Calculated properties

crystal; symmetry; system; theory; remark; result
Ti₂ZrMoC₄; R3m; (11-20) facet, 6.2 Å film; DFT-HSE06; doubtful: it includes the strain energy of another functional's geometry; surface energy per unit area 3.24 J/m^2
Ni₈BC₃; P422; -; BEEF-vdW; -; D(E) averaged from about 0.4 eV below to about 0.4 eV above EF 0.588 states/eV per atom